With r2SCAN, we obtain for Hf2Au2Al3Ga (space group #69) a density of 11.01 g/cc, a mean nearest-neighbour distance of 2.850 Å, a cell length a of 7.941 Å, a lattice constant b of 8.179 Å, a c-axis lattice parameter of 8.377 Å and an average distance from the Hf site to its 12 nearest neighbors of 2.888 Å.

With r2SCAN, we obtain for Zr4Co4AlSn (space group C2/m) a density of 7.542 g/cc, a mean nearest-neighbour distance of 2.515 Å, a cell length a of 8.586 Å, a lattice constant b of 5.259 Å, a c-axis lattice parameter of 8.250 Å and a β (conventional cell) of 118.1 degrees.

With r2SCAN, we obtain for ZnSnAs2 (space group Ama2) a density of 5.476 g/cc, a mean nearest-neighbour distance of 2.493 Å, a cell length a of 8.304 Å, a lattice constant b of 8.302 Å and a c-axis lattice parameter of 11.75 Å. Experiment gives ZnSnAs2 (chalcopyrite, I-42d) a density of 5.53 g/cm³ (pycnometric).

With r2SCAN, we obtain for TiAu2In (space group #123) a density of 12.56 g/cc, a mean nearest-neighbour distance of 2.862 Å, a cell length a of 3.107 Å, a c-axis lattice parameter of 7.626 Å and an average distance from the In site to its 12 nearest neighbors of 3.041 Å.

Calculations on In4Ga3AlAs8 (space group #115) with r2SCAN yield a density of 5.266 g/cc, a mean nearest-neighbour distance of 2.516 Å, a cell length a of 4.157 Å, a c-axis lattice parameter of 23.62 Å and an average distance from the As site to its 4 nearest neighbors of 2.552 Å.

Calculations on BaMgSn2O6 (space group R3) with HSE06 yield a density of 6.228 g/cc, a mean nearest-neighbour distance of 2.118 Å, a cell length a of 5.528 Å, a c-axis lattice parameter of 14.96 Å and an average distance from the Ba site to its 6 nearest neighbors of 2.683 Å.

With r2SCAN, we obtain for TaWZr2C4 (space group #166) a density of 10.51 g/cc, a mean nearest-neighbour distance of 2.249 Å, a cell length a of 3.212 Å, a c-axis lattice parameter of 31.60 Å and an average distance from the Ta site to its 6 nearest neighbors of 2.243 Å.

With r2SCAN, we obtain for AlB2As3 (space group #186) a density of 4.556 g/cc, a mean nearest-neighbour distance of 2.142 Å, a cell length a of 3.562 Å, a c-axis lattice parameter of 18.14 Å and an average distance from the As site to its first coordination shell of 2.146 Å.

With r2SCAN, we obtain for In5Ga3N4As4 (space group R3m) a density of 6.011 g/cc, a mean nearest-neighbour distance of 2.248 Å, a cell length a of 3.793 Å, a c-axis lattice parameter of 75.78 Å and an average distance from the N site to its 4 nearest neighbors of 2.227 Å.

Calculations on C10H12N2Te4 (space group #2) with rVV10 yield a density of 2.847 g/cc, a mean nearest-neighbour distance of 1.265 Å, a cell length a of 5.779 Å, a lattice constant b of 8.480 Å, a c-axis lattice parameter of 9.057 Å and an average distance from the Te site to its first coordination shell of 2.151 Å.

Calculations on Cd2Mg5S7 (space group R3m) with r2SCAN yield a density of 2.895 g/cc, a mean nearest-neighbour distance of 2.458 Å, a cell length a of 4.044 Å, a c-axis lattice parameter of 69.34 Å and an average distance from the Mg site to its 4 nearest neighbors of 2.457 Å.

With PBEsol, we obtain for Fe3Al2Ga (space group #164) a density of 6.976 g/cc, a mean nearest-neighbour distance of 2.456 Å, a cell length a of 4.030 Å, a c-axis lattice parameter of 4.930 Å and an average distance from the Ga site to its 8 nearest neighbors of 2.459 Å.